compound	symmetry	case	functional	result
Si5GeN8	Pm	-3% biaxial strain in the (001) plane	DFT-PBE	energy relative to the unstrained structure 28.08 meV per atom; mean in-plane stress (negative in compression) -13.99 GPa
TiRu3Al6	Amm2	at 20 GPa	DFT-PBEsol	calculated bandgap energy 0.00 eV